First-principles data

hybrid DFT (HSE06) gives the S-Zr pair (SO–ZrHf) in monoclinic hafnia (P2_1/c, #14) (charge -1, spin 1/2, on the O site with 3 Hf at a mean 2.08 Å, about C1 symmetry, nucleus: Hf with 7 O at 2.05 to 2.25 Å, 3.49 Å from the atom with the most spin) (remark: hardly checked against measurements for such a metal; the isotropic part lacks core polarization) a principal component of A(¹⁷⁷Hf) with the smallest absolute value of 6.57 MHz, an intermediate-magnitude principal value of the ¹⁷⁷Hf hyperfine tensor of 7.18 MHz and a ¹⁷⁷Hf HFC principal value A_ii (greatest in magnitude) of 7.66 MHz.